{"formula": "FeNi4Zn5", "sg": "P4/mmm", "xc": "r2SCAN + spin-orbit coupling", "magnetocrystalline anisotropy K [MJ/m³]": 0.24, "E_MAE [meV per magnetic atom]": 0.18}
{"formula": "Co6FeTi", "sg": "#123", "xc": "r2SCAN + spin-orbit coupling", "local orbital moment on Ti for spin quantisation along the c axis [Bohr magnetons]": -0.018, "local orbital moment on Fe for spin quantisation along the c axis [Bohr magnetons]": 0.053, "orbital contribution to the Ti magnetic moment with spins oriented along the a axis [Bohr magnetons]": -0.018, "orbital contribution to the Fe magnetic moment with spins oriented along the a axis [Bohr magnetons]": 0.053}
{"formula": "NpBiTl2S4", "sg": "#10", "xc": "r2SCAN+rVV10", "centroid of the occupied Tl 6s PDOS (E_VBM = 0) [eV]": -5.35, "centroid of the occupied Bi 6s PDOS (E_VBM = 0) [eV]": -11.06}
{"formula": "Zn2BaO3", "sg": "#71", "case": "interstitial Zn, in the growth that favours it most", "xc": "r2SCAN with HSE06 band edges", "formation energy at the VBM for charge state +2 [eV]": -0.77}